Calculated properties

Q: What does the study of doping limits (r2SCAN+rVV10, against HSE06's band edges) give for HgCd₂Te₂S (Cmc2₁, no. 36)?
A: The n-type doping limit below the CBM is -0.29 eV, the p-type pinning energy relative to the VBM is -0.14 eV and the larger of the n-type and p-type doping limits is -0.14 eV.

Q: What does r2SCAN give for NaSmO₂ (I4₁/amd, no. 141)?
A: The elastic shear modulus is 53 GPa and the Young's modulus (Y) is 134 GPa.

Q: What does r2SCAN give for Sr₂AuN (Cmcm, no. 63)?
A: The incompressibility is 52 GPa.

Q: What does r2SCAN+rVV10 give for NaNb₂TeSe₃ (P3m1, no. 156)?
A: The cell volume per atom is 23 Å³/atom.

Task: estimate the r2SCAN result for Hf4NiRh (F-43m).
Answer: volumetric mass density 13.04 g/cm3, energy relative to the most stable decomposition products -2 meV atom⁻¹, cohesive energy 6.41 eV atom⁻¹ and DOS at EF 0.99 per eV per atom

Q: What does HSE06 give for Ca₂Si₂AsP₃ (C2, no. 5)?
A: The cell volume per atom is 22 Å³/atom.

Q: What does RPBE give for the (201) surface of BiPtTe (P213)?
A: The surface energy γ is 0.4 J m-2.

Q: What does the study of a defect (r2SCAN+rVV10, against HSE06's band edges) give for Ge on Se's site in Sb16Se21S3 (P-1)?
A: The ΔEf of the defect at midgap under optimal growth conditions for its formation is 1.27 eV.

Task: estimate the r2SCAN+rVV10 result for K₂Nb₃Br₉ (C2/m, no. 12).
Answer: calculated band gap 1.1 eV

Task: estimate the r2SCAN+rVV10 result for Cd4MnTe4Se (I-4).
Answer: elongation of the crystal's equilibrium form 1.034, flatness of the equilibrium crystal shape 1, largest {hkl} Wulff area fraction 63 %, area-averaged γ of the equilibrium crystal shape (ECS) 0.42 J m-2, formation energy of a 5 nm nanoparticle -0.446 eV atom⁻¹ and Wadell sphericity of the Wulff polyhedron 0.92

Task: estimate the an optimally tuned hybrid (PBE-based) result for wurtzite AlN (P6₃mc, no. 186).
Answer: calculated direct–fundamental bandgap difference (optimally tuned hybrid functional) 0.00 eV, tuned SR EXX fraction 30.1 % and spatial spread of the Wannier orbital on which the hybrid functional is tuned 1.29 Å²

Q: What does r2SCANh give for LuGa7Al8As8P8 (P1)?
A: The cell volume per atom is 22 Å³/atom.

Task: estimate the r2SCAN result for HfSnO4 (Cmmm).
Answer: heat of formation -2.8 eV atom⁻¹

Task: estimate the r2SCAN+rVV10 result for Ca₂ZrN₂ (P3̄m1, no. 164).
Answer: elastic shear modulus 36 GPa and Young's modulus (Y) 95 GPa

Q: What does an optimally tuned hybrid (PBE-based, with a spin-orbit correction) give for Zn₂InSbO₆ (R3, no. 146)?
A: The calculated direct–fundamental bandgap difference (optimally tuned hybrid functional) is 0.00 eV.

Q: What does G0W0@r2SCAN (with r2SCAN's spin-orbit coupling added) give for Sn₂NbAsP₆O₂₄ (R3, no. 146)?
A: The calculated G0W0+SOC direct band gap is 6.18 eV and the calculated ΔEg (direct minus fundamental, SOC-corrected G0W0) is 0.06 eV.

Task: estimate the r2SCAN+U, at the ground state's structure result for CaY₂BeO₅ (Pna2₁, no. 33).
Answer: Ce(III) 5d level depth below EC (est.) 0.21 eV

Q: What does r2SCAN+rVV10 give for a (010)-oriented CsNd₂Ag₃Te₅ surface (Cmcm, no. 63) (remark: 4f levels left out)?
A: The ionization potential (IP) is 4.1 eV.

Q: What does r2SCAN give for Ba₃Ta₄O₁₂ (P4/mmm, no. 123)?
A: The cell volume per atom is 14 Å³/atom.

Q: What does r2SCAN give for MoIr₃ (Pm3̄m, no. 221)?
A: The Fermi velocity (RMS average) is 6.09 10⁵ m/s, the plasma frequency along the a axis is 6.54 eV, the ωp (E ∥ b) is 6.54 eV and the plasma frequency along the c axis is 6.54 eV.

Q: What does r2SCAN give for a neutral O vacancy in In2TiO5 (Pnma) (O-rich)?
A: The formation energy is 4.5 eV.

Q: What does r2SCANh give for LaBi₇In₈O₂₄ (P1, no. 1)?
A: The calculated band gap is 4.1 eV.

Task: estimate the HSE06 result for Sn₅Te₆ (R3̄m, no. 166).
Answer: cell volume per atom 32 Å³/atom

Q: What does r2SCAN+rVV10 give for Ta₂Be (I4/mcm, no. 140)?
A: The elastic shear modulus is 132 GPa and the Young's modulus (Y) is 324 GPa.